First-principles data

Formula	Symmetry	Method	Heat of formation [eV atom⁻¹]
Al1 C2 Sn1 Y6	Fm-3m	WC	-0.63